layer-doped Pca21 HfO2 (Y cation fraction 12.5%, adjacent cation planes parallel to the ab plane filled in succession, charge compensated by vacancies on 3.12% of the O sublattice), Hf28Y4O62 supercell, zero stress / r2SCAN+rVV10 (remark: a more distorted form of the stress-free polar phase is lower) / average anion off-centring along the polar direction, relative to the fluorite sites 0.245 Å
4H-SiC, Si_C–C_Si complex, 4H polytype, charge +1, spin 1/2, on the hexagonal site of C and the quasi-cubic site of Si, about Cs symmetry, nucleus: Si with 1 C at 1.84 Å and 3 Si at 2.21 to 2.27 Å, part of the defect and with the most spin / DFT-HSE06 (remark: the isotropic part lacks core polarization) / ²⁹Si principal hyperfine coupling constant (smallest in magnitude) 29.2 MHz / median-magnitude eigenvalue of A(²⁹Si) 32.4 MHz / largest-magnitude principal component of A(²⁹Si) -104 MHz